monoclinic TiTa5C4 (C2/m, no. 12) by DFT-r2SCAN => DOS at EF 0.30 per eV per atom
orthorhombic AcMg2NbN4 (Pmn21, no. 31) by DFT-r2SCAN => a-axis hole mass mh,a 0.73 mₑ, hole mass along the b-axis 4.0 mₑ, hole effective mass along c 13 mₑ
Ca2PdAu3Zn4 (P-4m2) by DFT-r2SCAN => mean Bader atomic volume of calcium 14.2 Å³, mean Bader atomic volume of palladium 21.1 Å³, mean Bader atomic volume of gold 27.2 Å³, mean Bader atomic volume of zinc 15.6 Å³
tetragonal YbAu2Si2 (I4/mmm, no. 139) by DFT-r2SCAN => interband contribution to ε2 at 0.5 eV 67, interband contribution to ε2 at 0.75 eV 55, interband contribution to ε2 at 1 eV 22, interband contribution to ε2 at 1.25 eV 17, interband contribution to ε2 at 1.5 eV 11, interband contribution to ε2 at 2 eV 12
cubic Ca4Al6PoO12 (I-43m, no. 217) by DFT-r2SCAN => conduction-band density-of-states effective mass 0.37 mₑ, effective conduction band density of states (300 K) 5.7e+18 per cm³, energy separation to the next conduction band 1.77 eV, hole effective mass mp* 12 mₑ, hole density-of-states effective mass 23 mₑ, 300 K effective density of valence-band states NV 2.7e+21 per cm³
monoclinic Sc6NS2 (P21/c, no. 14) by DFT-r2SCAN => reflectance at 450 nm 37 %, reflectance at 550 nm 41 %, reflectance at 633 nm 47 %, reflectance at 650 nm 48 %
cubic TiWMoMn (F-43m, no. 216) by DFT-r2SCAN => mean atomic volume 14.6 A^3/atom
LaOsRhB2 (F222) by DFT-r2SCAN => CIELAB lightness L* 75, a* 0.00, b* coordinate in CIELAB colour space 0.00, C*ab 0.00
orthorhombic HfTi6Sn (Amm2, no. 38) by DFT-r2SCAN => magnetization 0.35 T, P(EF) 0.0 %
monoclinic LiTa2H6 (C2/m, no. 12) by DFT-r2SCAN => mean atomic volume 7.6 A^3/atom
tetragonal Ba8As5F (I-4, no. 82) by DFT-HSE06 => computed minimum vertical gap between the valence and conduction bands 1.48 eV, computed Eg^SOC 1.42 eV
orthorhombic LaYPdCu (Amm2, no. 38) by DFT-r2SCAN => bandwidth of hyperbolic dispersion 0.00 eV, average interband ε₂ between 800 and 2500 nm 38